Calculated properties

[r²SCAN] Σ31 (7-32)[11-2] symmetric tilt grain boundary in diamond-cubic Si (remark: not checked against measurements; may depend on the cell's size): W_sep = 2.47 J m-2
[ωB97X-D3(BJ)] gaseous IrI3⁺, quartet, cation of: iridium triiodide (remark: a ground state's spin is unsure): Hirshfeld atomic charge of Ir = 0.17 e, least positive Hirshfeld partial charge among the iodine atoms = 0.25 e, maximum I partial atomic charge (Hirshfeld) = 0.33 e, spin population (Hirshfeld) of the iridium atom = 1.50, minimum Hirshfeld spin population on any I atom = 0.49, highest I Hirshfeld spin population = 0.51
[HSE06 on r2SCAN geometries] a-In–Ga–Zn–O with cation ratio In:Ga:Zn = 1:1:2, O atom (bonded to 2 In, 1 Ga and 1 Zn at 1.89 to 2.36 Å), defect-free, quenched sample 1 (remark: such values missed their lab check; a learned potential made the glass): ¹⁷O quadrupolar coupling constant C_Q = 4.08 MHz
[rev-vdW-DF2] *CHCHC → *CCHC + *H on Rh(111) predosed with iodine to 4.0 atoms nm⁻², 1.01 nm² cell (remark: not checked against measurements): energy change of the surface reaction, each species adsorbed on its own = 0.34 eV
[r2SCAN+rVV10] AlMe3 adsorbed on bare β-Ga2O3(010), coverage 0.73 per nm², intact (remark: not checked against measurements; partly dissociated, with a bond stretched by over 18%; the surface is metastable, as it has a lower form; at best metastable, as a reacted form is lower in r2SCAN+rVV10): E_ads (vs. ½ Al2Me6) = -2.16 eV
[r2SCAN+rVV10//rev-vdW-DF2] surface reaction CH2CH* → C2H2* + H* on the Si-terminated PtSi(011) surface (axes b < a < c) (remark: not checked against measurements): energy change of the surface reaction, each species adsorbed on its own = -0.20 eV
[optB88-vdW on rev-vdW-DF2 geometries] bare Co(0001), ordered monolayer of the carboxylic acid C9H18O2 (R-COOH → RCOO* + ½ H2, R = octyl), 5.44 molecules per nm², 2 per cell (remark: this kind of calculation missed its lab check; such changes were mostly too negative; noisy by about 0.05 eV): work function change upon coating = -1.54 eV
[rev-vdW-DF2] SiC(CH3)(NCH3)2 on Ir(111): net QTAIM charge on the adsorbate = 0.51 e, ΔΦ_ads at an area of 1.03 nm² per adsorbate = -1.85 eV, highest-frequency harmonic mode of the adsorbate = 3034 cm-1
[PBEsol] wurtzite Al0.67Sc0.33N with B on 16.7% of the cation sites, (0001) film at 0% biaxial strain, one quasi-random Al24Sc16B8N48 cell, single domain (remark: the same calculation in r2SCAN+rVV10 missed its lab check): d33,eff of a clamped film along the film normal = 14.79 pm/V
[LC-ωPBE-D3(BJ)/SMD//B3LYP-D4] aqueous hydrolysis of the silicon model compound SiH(SiH3)F-SiH3 at the Si-Si bond, 3 further explicit waters, in pure water, associative path (remark: this method missed its lab check; in ωB97M-V/SMD it lies below a neighboring minimum, so is no barrier from that side): Gibbs free energy of the first transition state (Si-O bond formation and 2 H transfers) relative to the separated reactants at 25 °C = 59.2 kJ/mol
[r2SCAN+rVV10] substrate-free ZrO2 film with a thickness of 8 cation layers, cut parallel to the (101) plane of the polar Pca21 crystal, polar axis c, with 1 × (O replaced by NH) on each face per 37 Å² cell (remark: not checked against measurements; it may have no barrier to the lower form; sensitive to the arrangement of H; only metastable; the k-mesh can miss a band edge): ionization energy (IE) of the surface toward which the polarization points = 3.60 eV, ionization potential of the negatively polarized surface = 5.87 eV, Eea (positively polarised face) = 1.81 eV, χ (P⁻ surface) = 4.09 eV, calculated electronic band gap (counting any surface states) = 1.78 eV
[DD-RSH-CAM] c-BN, Ru interstitial defect (remark: a lower state may be missing; a charge may not be stable; this method missed its lab check on levels): ZPL for capture of a valence-band hole (initial charge state +1) = 4.15 eV, reorganization energy for hole capture by the q = +1 defect = 0.85 eV, average vibrational quantum for hole capture by a center of charge +1 = 111 meV, lower limit on the Huang–Rhys factor for hole capture by a center of charge +1 = 7.7, classical barrier ΔEb for non-radiative hole capture in the +1 charge state = 3.18 eV, luminescence peak if a centre of charge +1 captures a hole radiatively = 3.29 eV